A surface Hf atom (bonded to 5 O and F, and to O of the adsorbate; 3.3 Å below the adsorbate-free surface's top heavy atom) beside intact adsorbed hexafluoroacetylacetone (enol) on amorphous HfO$_{2}$ bearing 6.7 fluorine atoms per square nanometer (surface coverage 0.84 nm⁻²) was studied in r2SCAN on r2SCAN+rVV10 geometries (remark: one small patch, and a learned potential made the glass; the surface is metastable, as it has a lower form; a bond of the surface opens), where its Bader charge of Hf (ground state) equals 2.62 e and its Bader charge of Hf (with the core hole, counting its charge) equals 2.76 e.